Computed values

| Crystal | Space group | System | Method | Result |
|---|---|---|---|---|
| Sc2Mo2Cr7Co | Pm | far pair | PBEsol | density of states within about 0.4 eV of the Fermi energy 1.058 states/eV per atom; pair binding energy (negative = bound) -0.133 eV |
| MgTi4Rh5 | P4/mmm | (110) surface, 8.8 Å film | PBEsol | E_vac − E_F 4.35 eV |
| tantalum molybdenum nitride (Ta2MoN3) | Pmc21, orthorhombic | (110) slab, 8.2 Å thick film | HSE06 | density of states within about 0.2 eV of the Fermi energy 0.270 states/eV per atom |
| francium ruthenium fluoride (FrRuF6) | R-3m, rhombohedral | - | HLE17 | magnetic moment 0.38 μB/atom |